Relaxed structures from a DFT study of interstitial H near the interface of Si3N4 on the polar faces of GaN

They can include metastable forms and reference structures, such as a clean host or a free molecule. Learned potentials proposed many of the starting structures, and made any amorphous part.

A periodic cell (Ga75H22N146Si50, charge -1), relaxed in r2SCAN:
293
Lattice="11.4786 0 0 -0.4415 11.4701 0 -0.2932 -0.2245 23.9293" pbc="T T T"
H 7.25 10.316 0.024
N 10.351 1.023 0.097
N 0.023 6.617 0.54
N 9.178 4.452 0.594
N 6.947 1.965 0.704
N 3.82 2.714 0.838
N 0.739 3.551 0.813
N 6.122 4.977 0.768
N 2.155 8.849 0.846
N 10.526 9.622 0.833
N 4.296 11.086 0.782
N 1.685 0.432 0.903
N 3.046 5.767 0.884
N 8.291 7.351 0.94
N 5.256 8.074 0.906
Ga 8.838 2.319 0.966
N 7.416 10.412 1.016
Ga 0.324 1.656 1.31
Ga 9.233 11.032 1.307
Ga 6.541 0.301 1.442
Ga 5.704 3.157 1.404
Ga 10.896 4.819 1.41
Ga 7.856 5.53 1.45
Ga 4.744 6.252 1.421
Ga 1.764 7.018 1.366
Ga 10.127 7.826 1.354
Ga 0.825 10.179 1.405
Ga 3.371 0.903 1.469
Ga 2.551 4.07 1.458
Ga 3.907 9.338 1.493
Ga 6.997 8.623 1.559
H 8.869 2.414 2.787
N 0.322 1.722 3.35
N 10.931 4.812 3.35
N 10.092 7.828 3.326
N 9.212 10.929 3.333
N 6.516 0.2 3.415
N 3.467 0.943 3.426
N 5.631 3.248 3.383
N 2.536 3.991 3.411
N 7.864 5.541 3.388
N 4.803 6.304 3.397
N 1.677 7.078 3.359
N 3.896 9.353 3.418
N 0.803 10.108 3.386
N 6.987 8.616 3.47
N 8.72 2.507 3.836
Ga 1.666 0.446 3.981
Ga 3.871 2.734 4.034
Ga 0.769 3.486 4.002
Ga 6.092 5.016 4.029
Ga 3.007 5.793 3.98
Ga -0.065 6.583 4.018
Ga 8.333 7.335 4.018
Ga 2.108 8.85 4.027
Ga 10.515 9.629 3.986
Ga 7.446 10.432 4.018
Ga 10.112 1.182 4.102
Ga 6.904 1.97 4.103
Ga 9.199 4.331 4.108
Ga 5.218 8.075 4.059
Ga 4.33 11.143 4.063
N 1.68 0.449 5.974
N 3.879 2.74 5.994
N 0.788 3.5 5.973
N 9.208 4.31 6.046
N 6.102 5.023 5.981
N 3.008 5.795 5.954
N -0.074 6.572 5.974
N 8.326 7.342 5.969
N 5.214 8.088 5.999
N 2.119 8.865 5.981
N 10.518 9.631 5.958
N 7.438 10.413 5.982
N 4.328 11.145 6.014
N 10.104 1.192 6.06
N 6.943 1.968 6.053
Ga 3.434 0.956 6.628
Ga 8.745 2.485 6.597
Ga 5.634 3.249 6.643
Ga 2.554 4.017 6.607
Ga 10.982 4.789 6.635
Ga 7.858 5.566 6.608
Ga 4.768 6.293 6.602
Ga 1.7 7.078 6.596
Ga 10.092 7.864 6.608
Ga 6.99 8.622 6.583
Ga 3.879 9.36 6.618
Ga 0.797 10.144 6.626
Ga 9.205 10.885 6.649
Ga 6.533 0.182 6.65
Ga 0.384 1.72 6.663
N 7.859 5.569 8.54
N 1.707 7.082 8.542
N 6.986 8.622 8.532
N 6.532 0.178 8.606
N 3.437 0.961 8.592
N 0.388 1.724 8.635
N 8.746 2.492 8.565
N 5.645 3.241 8.587
N 2.565 4.014 8.573
N 10.991 4.786 8.583
N 4.775 6.286 8.554
N 10.1 7.895 8.564
N 3.882 9.351 8.561
N 0.809 10.144 8.606
N 9.202 10.893 8.607
Ga 9.193 4.297 9.136
Ga 8.325 7.355 9.137
Ga 5.224 8.078 9.145
Ga 10.076 1.222 9.205
Ga 6.98 1.975 9.199
Ga 3.879 2.744 9.236
Ga 6.111 5.02 9.181
Ga 3.002 5.796 9.203
Ga -0.061 6.599 9.152
Ga 2.125 8.852 9.225
Ga 7.433 10.386 9.211
Ga 4.301 11.133 9.195
Ga 1.701 0.435 9.302
Ga 0.828 3.509 9.268
Ga 10.54 9.67 9.297
N 10.057 1.239 11.148
N 9.19 4.341 11.062
N 6.133 4.984 11.128
N 2.999 5.798 11.149
N -0.064 6.634 11.071
N 8.341 7.377 11.051
N 5.241 8.044 11.082
N 4.265 11.089 11.131
N 6.984 1.957 11.169
N 3.885 2.751 11.19
N 2.143 8.825 11.181
N 7.424 10.389 11.175
N 1.713 0.424 11.288
N 0.823 3.524 11.263
N 10.553 9.74 11.33
Ga 6.469 0.152 11.719
Ga 8.765 2.563 11.697
Ga 10.953 4.865 11.658
Ga 7.865 5.622 11.724
Ga 4.789 6.252 11.71
Ga 10.089 7.896 11.739
Ga 6.992 8.584 11.711
Ga 5.66 3.214 11.782
Ga 1.672 7.046 11.819
Ga 3.926 9.277 11.756
Ga 3.484 0.96 11.884
Ga 0.341 1.707 11.866
Ga 2.598 4.051 11.934
Ga 9.123 10.996 11.876
Ga 0.928 10.096 12.012
H 0.187 1.52 13.402
N 6.101 -0.012 13.55
H 3.782 1.125 13.463
N 8.936 2.953 13.547
N 10.79 5.197 13.589
N 8.079 5.774 13.64
N 5.013 6.102 13.602
N 9.999 7.816 13.633
N 6.986 8.28 13.597
N 1.404 7.117 13.741
N 4.066 8.672 13.743
N 2.957 4.279 13.8
N 9.025 -0.012 13.929
N 5.583 3.133 13.867
N 1.593 9.803 13.94
H -0.016 4.533 14.004
H 6.556 3.38 14.083
Si 9.146 4.569 14.084
H 4.266 9.611 14.124
Si 8.402 7.417 14.15
Si 5.5 7.606 14.196
Si -0.216 6.831 14.264
H 0.457 2.666 14.438
Si 4.563 4.647 14.354
Si 2.393 8.323 14.479
H 9.329 10.964 14.474
Si 5.596 1.323 14.57
Si 6.961 11.169 14.616
Si 8.835 1.71 14.699
N 0.562 3.397 15.148
Si 0.922 10.596 15.224
N 7.258 1.369 15.272
Si 2.184 3.906 15.267
N 1.546 0.804 15.465
N 10.694 10.639 15.622
N 3.381 2.74 15.84
N 9.202 4.317 15.75
N 4.661 0.455 15.899
N 10.109 1.832 15.875
N 5.697 7.643 15.904
N 8.472 7.855 15.852
N 6.592 10.168 15.922
N -0.382 6.782 16.008
N 4.722 4.836 16.079
Si -0.083 0.802 16.224
Si 10.619 3.454 16.166
N 2.81 8.032 16.165
Si 3.031 1.177 16.265
H 9.051 5.11 16.362
N 1.962 5.253 16.394
Si 7.041 8.582 16.438
Si 9.812 7.58 16.888
Si 4.381 7.925 16.9
N 1.303 10.03 16.868
Si 5.275 10.862 16.915
Si 4.554 3.345 16.971
H 6.435 2.057 17.054
Si 0.508 5.75 17.149
Si 3.459 5.395 17.195
Si -0.355 10.197 17.251
N 4.249 9.575 17.519
N 11.08 4.214 17.598
Si 2.513 9.165 17.592
N 5.711 2.365 17.708
H 6.815 6.055 17.834
N -0.127 0.32 17.933
N 2.594 1.359 17.906
N 10.322 8.916 17.903
N 9.402 6.435 18.079
N 4.072 6.697 18.097
N 7.083 8.762 18.143
N 6.848 0.121 18.159
N 3.515 4.004 18.185
H 2.063 0.614 18.331
H 8.726 2.162 18.546
N 0.611 6.748 18.579
Si 7.93 6.003 18.793
Si 2.693 2.735 18.919
Si 7.371 10.36 18.864
N 9.624 2.212 19.02
Si 10.053 3.893 19.028
Si 5.907 1.277 19.145
Si 10.364 0.701 19.32
N 8.351 4.433 19.325
N 2.112 8.85 19.32
Si 10.572 6.515 19.367
N 8.99 10.678 19.421
Si 10.119 9.31 19.606
Si 6.501 8.128 19.714
Si 4.279 6.275 19.823
N 4.986 -0.069 19.945
N 1.328 3.049 19.936
Si 1.608 7.272 19.936
N 3.841 2.286 20.09
N 10.93 4.974 20.055
N 5.423 4.897 20.155
N 7.505 6.872 20.243
N 2.569 5.866 20.265
N 9.902 7.791 20.287
N 4.895 7.921 20.267
N 6.639 9.754 20.3
N 6.41 2.471 20.366
Si 7.108 4.047 20.423
N 2.156 0.322 20.472
Si 1.128 4.658 20.605
N -0.024 9.9 20.564
Si 1.72 10.069 20.565
Si 3.782 0.732 20.79
Si 4.898 3.363 20.757
Si 4.78 9.736 20.8
N 11.009 0.963 20.97
Si 1.14 1.609 20.996
H -0.381 10.735 21.047
N 0.703 7.371 21.547
Si 8.707 7.405 21.459
H 0.157 8.231 21.507
N 3.135 9.88 21.663
Si 7.258 10.124 21.896
N 8.345 0.316 21.968
H 7.536 0.944 21.981
N 7.353 4.321 22.148
Si 9.846 1.205 22.341
N 0.769 4.826 22.312
N 9.555 6.056 22.32
N 8.217 8.784 22.3
N 10.113 3.029 22.442
N 4.503 3.633 22.407
N 5.526 10.15 22.392
N 4.066 0.937 22.465
N 1.657 2.288 22.504
H 5.473 6.111 22.568
Si -0.164 6.239 22.65
Si 8.973 4.417 22.785
Si 5.781 4.715 22.948
Si 3.41 2.398 23.047
Si 0.35 3.335 23.015
Si 4.051 10.83 22.964
H 10.167 9.421 23.74
H 5.001 7.9 23.815
H 1.912 8.631 23.754
H 7.951 7.258 23.856

A periodic cell (Ga75H22N146Si50, net moment 1 μB), relaxed in r2SCAN:
293
Lattice="11.4786 0 0 -0.4415 11.4701 0 -0.2932 -0.2245 23.9293" pbc="T T T"
H 7.232 10.298 0.021
N 10.181 1.163 0.372
N 0.035 6.618 0.544
N 9.171 4.432 0.662
N 7.019 1.969 0.82
N 3.849 2.708 0.84
N 0.786 3.567 0.825
N 6.131 4.978 0.765
N 2.17 8.853 0.834
N 10.549 9.617 0.786
N 4.309 11.091 0.784
N 1.687 0.431 0.855
N 3.061 5.774 0.866
N 8.304 7.359 0.929
N 5.266 8.076 0.896
N 7.416 10.4 1.008
Ga 8.77 2.504 1.237
Ga 10.14 7.824 1.349
Ga 9.237 10.951 1.302
Ga 0.392 1.678 1.353
Ga 5.702 3.17 1.414
Ga 10.946 4.851 1.419
Ga 4.754 6.26 1.416
Ga 1.783 7.023 1.365
Ga 0.844 10.178 1.391
Ga 6.538 0.274 1.453
Ga 3.376 0.899 1.461
Ga 2.592 4.082 1.463
Ga 7.841 5.566 1.459
Ga 3.919 9.336 1.493
Ga 6.998 8.613 1.561
H 10.317 2.779 2.09
N 10.962 4.828 3.348
N 10.105 7.84 3.313
N 9.22 10.934 3.291
N 6.527 0.187 3.406
N 3.476 0.941 3.411
N 0.362 1.721 3.362
N 8.76 2.492 3.358
N 5.644 3.256 3.375
N 2.565 3.996 3.408
N 7.872 5.545 3.381
N 4.814 6.311 3.387
N 1.691 7.081 3.352
N 3.908 9.355 3.413
N 0.816 10.113 3.365
N 7.001 8.609 3.465
Ga 1.689 0.434 3.998
Ga 10.09 1.22 4.019
Ga 6.974 1.981 3.989
Ga 3.892 2.729 4.034
Ga 0.801 3.502 4.005
Ga 9.204 4.271 4.005
Ga 6.1 5.024 4.025
Ga 3.023 5.8 3.984
Ga -0.052 6.597 4.02
Ga 8.35 7.33 4.019
Ga 2.121 8.851 4.024
Ga 10.53 9.64 3.975
Ga 7.457 10.423 4.008
Ga 5.228 8.077 4.06
Ga 4.34 11.145 4.061
N 3.02 5.797 5.95
N 10.526 9.64 5.937
N 1.688 0.448 5.97
N 10.092 1.213 5.976
N 6.996 1.978 5.953
N 3.897 2.736 5.984
N 0.806 3.503 5.961
N 9.212 4.272 5.952
N 6.113 5.026 5.967
N -0.068 6.576 5.967
N 8.341 7.338 5.96
N 5.225 8.089 5.994
N 2.128 8.867 5.973
N 7.453 10.409 5.961
N 4.34 11.151 6.004
Ga 6.556 0.196 6.611
Ga 3.445 0.958 6.629
Ga 0.381 1.724 6.633
Ga 8.758 2.486 6.593
Ga 5.665 3.24 6.604
Ga 2.573 4.017 6.606
Ga 10.979 4.783 6.6
Ga 7.88 5.55 6.573
Ga 4.781 6.293 6.603
Ga 1.711 7.078 6.597
Ga 10.101 7.871 6.604
Ga 7.002 8.619 6.579
Ga 3.892 9.362 6.616
Ga 0.807 10.142 6.626
Ga 9.214 10.9 6.62
N 8.757 2.49 8.545
N 7.877 5.56 8.508
N 4.787 6.282 8.55
N 1.716 7.081 8.538
N 6.995 8.621 8.523
N 6.546 0.186 8.569
N 3.445 0.96 8.583
N 0.389 1.721 8.605
N 5.664 3.232 8.553
N 2.575 4.012 8.564
N 10.992 4.784 8.55
N 10.108 7.898 8.554
N 3.89 9.35 8.555
N 0.815 10.141 8.597
N 9.213 10.901 8.578
Ga 9.203 4.295 9.133
Ga -0.055 6.595 9.143
Ga 8.334 7.349 9.126
Ga 5.233 8.076 9.144
Ga 10.085 1.221 9.201
Ga 6.991 1.972 9.194
Ga 3.895 2.744 9.224
Ga 0.832 3.507 9.249
Ga 6.126 5.012 9.164
Ga 3.012 5.794 9.203
Ga 2.133 8.852 9.226
Ga 7.442 10.389 9.195
Ga 4.316 11.133 9.183
Ga 1.706 0.435 9.29
Ga 10.545 9.672 9.29
N 8.345 7.371 11.039
N 10.063 1.236 11.14
N 9.197 4.334 11.056
N 6.141 4.978 11.113
N 3.005 5.795 11.148
N -0.059 6.629 11.061
N 5.246 8.04 11.079
N 4.276 11.087 11.117
N 6.992 1.954 11.161
N 3.895 2.75 11.177
N 0.827 3.52 11.245
N 2.146 8.825 11.182
N 7.43 10.387 11.161
N 1.717 0.421 11.272
N 10.555 9.736 11.321
Ga 6.476 0.148 11.718
Ga 8.773 2.558 11.7
Ga 10.96 4.861 11.656
Ga 7.871 5.617 11.719
Ga 4.796 6.245 11.708
Ga 10.092 7.891 11.735
Ga 6.998 8.58 11.706
Ga 5.667 3.211 11.779
Ga 1.676 7.044 11.819
Ga 3.932 9.275 11.754
Ga 3.49 0.957 11.87
Ga 0.35 1.704 11.858
Ga 2.603 4.046 11.928
Ga 9.127 10.993 11.873
Ga 0.93 10.096 12.013
H 3.767 1.113 13.45
H 0.205 1.512 13.395
N 6.103 -0.017 13.549
N 8.945 2.943 13.552
N 10.794 5.192 13.588
N 8.082 5.768 13.635
N 5.014 6.093 13.603
N 9.999 7.812 13.632
N 6.985 8.274 13.595
N 1.404 7.116 13.741
N 4.061 8.671 13.745
N 2.953 4.266 13.8
N 9.027 -0.018 13.933
N 5.581 3.124 13.867
H -0.014 4.527 14.005
N 1.572 9.804 13.958
H 6.553 3.372 14.088
Si 9.15 4.564 14.084
H 4.265 9.608 14.127
Si 8.402 7.411 14.15
Si 5.497 7.6 14.196
Si -0.216 6.828 14.266
H 0.449 2.65 14.45
Si 4.559 4.639 14.357
Si 2.386 8.324 14.482
H 9.326 10.955 14.482
Si 5.598 1.316 14.575
Si 6.961 11.161 14.618
Si 8.836 1.703 14.71
N 0.553 3.389 15.151
Si 0.899 10.587 15.25
N 7.257 1.36 15.278
Si 2.177 3.894 15.268
N 1.524 0.795 15.501
N 10.674 10.632 15.672
N 3.37 2.726 15.848
N 9.204 4.317 15.75
N 4.657 0.444 15.903
N 10.098 1.825 15.906
N 5.695 7.636 15.907
N 8.471 7.848 15.857
N 6.591 10.16 15.927
N -0.385 6.778 16.015
N 4.713 4.82 16.087
Si 10.615 3.448 16.172
N 2.806 8.029 16.171
Si -0.1 0.793 16.275
Si 3.023 1.163 16.278
H 9.046 5.107 16.362
N 1.956 5.243 16.397
Si 7.04 8.574 16.442
Si 9.808 7.574 16.897
Si 4.377 7.914 16.902
N 1.292 10.018 16.893
Si 5.273 10.851 16.919
Si 4.542 3.328 16.98
H 6.426 2.046 17.063
Si 3.451 5.381 17.202
Si 0.504 5.741 17.153
Si -0.361 10.187 17.294
N 4.25 9.564 17.531
N 11.076 4.198 17.611
Si 2.513 9.155 17.602
N 5.699 2.347 17.718
H 6.811 6.037 17.839
N 2.596 1.338 17.926
N 10.308 8.904 17.936
N -0.14 0.306 17.996
N 9.399 6.424 18.087
N 4.067 6.685 18.101
N 6.856 0.107 18.172
N 3.5 3.988 18.197
N 7.088 8.753 18.154
H 2.053 0.596 18.341
H 8.743 2.127 18.636
N 0.608 6.735 18.589
Si 7.928 5.982 18.795
Si 2.674 2.718 18.934
Si 7.374 10.347 18.879
Si 10.061 3.875 19.047
N 9.641 2.193 19.109
Si 5.918 1.261 19.15
N 8.354 4.414 19.332
N 2.11 8.838 19.336
Si 10.364 0.675 19.407
Si 10.568 6.5 19.372
N 8.983 10.66 19.494
Si 10.114 9.286 19.64
Si 6.503 8.112 19.72
Si 4.278 6.264 19.825
Si 1.607 7.257 19.943
N 4.98 -0.077 19.953
N 1.299 3.017 19.958
N 3.812 2.289 20.123
N 10.927 4.964 20.073
N 5.428 4.89 20.166
N 7.502 6.85 20.249
N 2.567 5.848 20.271
N 9.903 7.762 20.314
N 4.895 7.91 20.274
N 6.64 9.741 20.316
N 6.401 2.462 20.368
Si 7.114 4.027 20.432
N 2.147 0.307 20.507
Si 1.125 4.642 20.608
N -0.025 9.879 20.595
Si 1.72 10.052 20.584
Si 3.779 0.729 20.797
Si 4.896 3.356 20.756
Si 4.782 9.724 20.805
Si 1.133 1.588 21.047
N 10.992 0.929 21.116
H -0.385 10.695 21.107
Si 8.699 7.368 21.469
H 0.166 8.223 21.521
N 0.708 7.359 21.563
N 3.139 9.866 21.679
Si 7.261 10.089 21.913
N 8.354 0.285 22.105
N 7.363 4.296 22.167
N 0.776 4.82 22.316
N 8.212 8.745 22.319
H 7.547 0.842 22.407
N 4.52 3.627 22.415
N 9.551 6.024 22.356
N 5.532 10.136 22.406
N 4.083 0.929 22.474
Si 9.805 1.24 22.476
N 1.679 2.288 22.532
N 10.121 3.022 22.522
H 5.494 6.114 22.565
Si -0.159 6.229 22.65
Si 8.969 4.396 22.825
Si 5.788 4.716 22.942
Si 3.431 2.395 23.047
Si 0.385 3.342 23.037
Si 4.054 10.818 22.962
H 1.933 8.627 23.741
H 10.189 9.38 23.694
H 7.958 7.287 23.847
H 5.012 7.906 23.805

A periodic cell (Ga75H22N146Si50, net moment 1 μB), relaxed in r2SCAN:
293
Lattice="11.4786 0 0 -0.4415 11.4701 0 -0.2932 -0.2245 23.9293" pbc="T T T"
H 7.168 10.339 0.024
Ga 8.524 2.431 0.222
N 10.204 1.156 0.328
N 0.03 6.616 0.538
N 9.176 4.41 0.603
N 1.682 0.425 0.85
N 3.833 2.712 0.849
N 0.763 3.558 0.823
N 6.127 4.973 0.763
N 2.152 8.844 0.834
N 10.526 9.617 0.787
N 4.294 11.079 0.788
N 3.052 5.765 0.881
N 8.293 7.338 0.924
N 5.253 8.074 0.898
N 7.398 10.405 1.007
N 6.969 1.963 1.052
Ga 0.369 1.668 1.316
Ga 10.127 7.819 1.339
Ga 9.221 10.976 1.285
Ga 10.913 4.829 1.397
Ga 7.856 5.526 1.445
Ga 4.746 6.259 1.42
Ga 1.769 7.014 1.369
Ga 0.825 10.175 1.382
Ga 6.5 0.232 1.512
Ga 3.362 0.897 1.461
Ga 5.651 3.203 1.469
Ga 2.564 4.076 1.473
Ga 6.995 8.605 1.549
Ga 3.897 9.326 1.495
H 8.614 2.452 2.535
N 0.312 1.732 3.319
N 10.928 4.812 3.33
N 10.084 7.833 3.308
N 9.192 10.933 3.285
N 3.449 0.941 3.416
N 5.605 3.263 3.418
N 2.534 3.993 3.416
N 7.853 5.535 3.375
N 4.796 6.309 3.392
N 1.669 7.075 3.354
N 3.881 9.349 3.416
N 0.79 10.113 3.36
N 6.491 0.171 3.452
N 8.725 2.487 3.547
N 6.982 8.606 3.458
Ga 1.65 0.444 3.978
Ga 10.09 1.191 4.04
Ga 0.765 3.495 3.995
Ga 9.188 4.302 4.039
Ga 6.081 5.03 4.042
Ga 3.002 5.797 3.986
Ga -0.076 6.585 4.009
Ga 8.329 7.327 4.011
Ga 2.092 8.848 4.023
Ga 10.505 9.634 3.966
Ga 7.436 10.414 4.021
Ga 6.906 1.967 4.051
Ga 3.852 2.728 4.054
Ga 5.209 8.077 4.06
Ga 4.297 11.134 4.08
N 10.503 9.638 5.932
N 1.66 0.451 5.958
N 10.073 1.208 5.989
N 6.96 1.972 5.996
N 3.87 2.734 6
N 0.78 3.5 5.956
N 9.192 4.275 5.974
N 6.094 5.026 5.981
N 3 5.796 5.952
N -0.089 6.569 5.96
N 8.32 7.335 5.956
N 5.205 8.089 5.995
N 2.105 8.866 5.972
N 7.433 10.406 5.972
N 4.311 11.147 6.019
Ga 6.528 0.187 6.629
Ga 3.415 0.955 6.636
Ga 0.361 1.723 6.641
Ga 8.735 2.482 6.606
Ga 5.635 3.243 6.625
Ga 2.546 4.018 6.609
Ga 10.962 4.781 6.609
Ga 7.859 5.553 6.587
Ga 4.76 6.294 6.608
Ga 1.688 7.076 6.593
Ga 10.082 7.867 6.598
Ga 6.983 8.615 6.583
Ga 3.868 9.357 6.621
Ga 0.784 10.144 6.619
Ga 9.195 10.894 6.629
N 7.861 5.562 8.518
N 1.699 7.081 8.535
N 10.093 7.897 8.549
N 6.98 8.62 8.526
N 6.527 0.182 8.583
N 3.425 0.96 8.589
N 0.373 1.722 8.61
N 8.74 2.49 8.554
N 5.643 3.234 8.568
N 2.557 4.013 8.567
N 10.977 4.784 8.556
N 4.77 6.284 8.553
N 3.874 9.349 8.558
N 0.799 10.143 8.592
N 9.197 10.9 8.584
Ga 9.188 4.296 9.138
Ga -0.07 6.596 9.142
Ga 8.32 7.35 9.129
Ga 5.218 8.077 9.146
Ga 10.07 1.22 9.206
Ga 6.973 1.972 9.2
Ga 3.874 2.744 9.231
Ga 6.109 5.015 9.172
Ga 2.995 5.795 9.203
Ga 2.115 8.852 9.223
Ga 7.427 10.388 9.201
Ga 4.296 11.133 9.19
Ga 1.688 0.434 9.295
Ga 0.817 3.508 9.256
Ga 10.531 9.672 9.289
N 8.336 7.373 11.041
N 10.052 1.239 11.143
N 9.187 4.338 11.059
N 6.131 4.981 11.118
N 2.995 5.797 11.147
N -0.068 6.631 11.06
N 5.237 8.043 11.08
N 4.264 11.089 11.123
N 6.982 1.957 11.164
N 3.882 2.75 11.181
N 0.818 3.523 11.25
N 2.136 8.827 11.178
N 7.42 10.39 11.165
N 1.704 0.423 11.274
N 10.545 9.738 11.319
Ga 6.465 0.151 11.72
Ga 8.762 2.562 11.702
Ga 10.951 4.864 11.656
Ga 7.861 5.62 11.722
Ga 4.786 6.25 11.708
Ga 10.084 7.894 11.733
Ga 6.99 8.583 11.706
Ga 5.656 3.212 11.78
Ga 1.668 7.047 11.816
Ga 3.921 9.277 11.753
Ga 3.476 0.958 11.878
Ga 0.339 1.707 11.862
Ga 2.595 4.049 11.931
Ga 9.118 10.996 11.875
Ga 0.921 10.097 12.011
H 0.193 1.518 13.399
H 3.745 1.112 13.453
N 6.104 -0.004 13.552
N 8.943 2.951 13.552
N 10.793 5.198 13.586
N 8.08 5.774 13.636
N 5.013 6.101 13.6
N 9.999 7.817 13.628
N 6.986 8.28 13.593
N 1.405 7.122 13.737
N 4.062 8.677 13.741
N 2.958 4.272 13.799
N 9.03 -0.011 13.931
N 5.583 3.129 13.866
N 1.576 9.809 13.947
H -0.013 4.535 14.002
H 6.557 3.379 14.079
Si 9.15 4.571 14.084
Si 8.403 7.417 14.148
H 4.265 9.615 14.122
Si 5.499 7.607 14.193
Si -0.215 6.834 14.261
H 0.455 2.665 14.445
Si 4.564 4.646 14.354
Si 2.388 8.33 14.478
H 9.331 10.964 14.479
Si 5.609 1.328 14.582
Si 6.965 11.169 14.617
Si 8.842 1.711 14.709
N 0.561 3.4 15.149
Si 0.911 10.603 15.235
N 7.265 1.369 15.281
Si 2.185 3.903 15.267
N 1.539 0.81 15.488
N 10.685 10.649 15.652
N 3.382 2.738 15.848
N 9.209 4.327 15.752
N 4.666 0.458 15.905
N 10.107 1.837 15.899
N 5.699 7.645 15.901
N 8.476 7.855 15.852
N 6.598 10.169 15.925
N -0.375 6.786 16.007
N 4.726 4.831 16.082
Si 10.623 3.461 16.171
N 2.81 8.039 16.166
Si -0.086 0.809 16.259
Si 3.032 1.176 16.276
H 9.056 5.12 16.361
N 1.968 5.253 16.394
Si 7.045 8.582 16.436
Si 9.819 7.585 16.886
Si 4.383 7.926 16.896
N 1.303 10.034 16.877
Si 5.281 10.861 16.917
Si 4.556 3.341 16.977
H 6.444 2.062 17.07
Si 0.516 5.754 17.147
Si 3.463 5.391 17.196
Si -0.351 10.202 17.275
N 4.256 9.575 17.524
N 11.089 4.212 17.607
Si 2.519 9.172 17.592
N 5.714 2.365 17.721
H 6.829 6.043 17.826
N 2.604 1.351 17.923
N 10.323 8.916 17.915
N -0.124 0.321 17.977
N 9.417 6.436 18.079
N 4.08 6.694 18.093
N 7.091 8.76 18.145
N 6.854 0.115 18.171
N 3.518 4.002 18.195
H 2.048 0.616 18.333
H 8.773 2.149 18.572
N 0.624 6.754 18.578
Si 7.946 5.995 18.782
Si 2.7 2.728 18.932
Si 7.378 10.355 18.873
Si 10.078 3.891 19.045
N 9.648 2.209 19.088
Si 5.913 1.273 19.151
N 8.371 4.43 19.325
N 2.12 8.861 19.325
Si 10.376 0.691 19.384
Si 10.586 6.518 19.365
N 8.992 10.673 19.45
Si 10.122 9.306 19.615
Si 6.508 8.115 19.707
Si 4.287 6.27 19.815
Si 1.623 7.28 19.931
N 4.994 -0.078 19.961
N 1.339 3.044 19.962
N 3.861 2.28 20.098
N 10.952 4.982 20.067
N 5.439 4.89 20.161
N 7.515 6.859 20.236
N 2.582 5.87 20.261
N 9.912 7.786 20.297
N 4.903 7.91 20.268
N 6.646 9.737 20.31
N 6.436 2.463 20.381
Si 7.126 4.05 20.419
N 2.158 0.328 20.509
Si 1.154 4.669 20.605
N -0.023 9.906 20.572
Si 1.722 10.073 20.574
Si 3.793 0.729 20.803
Si 4.92 3.355 20.761
Si 4.785 9.719 20.802
Si 1.141 1.613 21.039
N 11 0.96 21.078
H -0.386 10.725 21.079
N 0.722 7.391 21.547
Si 8.715 7.38 21.454
H 0.17 8.247 21.498
N 3.138 9.875 21.673
H 7.591 0.849 21.795
Si 7.261 10.055 21.914
N 8.376 0.229 22.019
N 7.381 4.355 22.146
N 0.837 4.866 22.319
N 9.587 6.058 22.328
N 8.209 8.723 22.334
Si 9.779 1.295 22.422
N 10.225 3.094 22.446
N 4.54 3.625 22.417
N 5.528 10.113 22.408
N 4.103 0.933 22.481
N 1.706 2.308 22.527
H 5.478 6.131 22.571
Si -0.128 6.255 22.641
Si 9.018 4.441 22.774
Si 5.792 4.736 22.937
Si 0.426 3.38 23.023
Si 4.056 10.811 22.963
Si 3.442 2.398 23.053
H 1.916 8.618 23.741
H 10.166 9.383 23.695
H 7.95 7.267 23.841
H 4.992 7.903 23.807
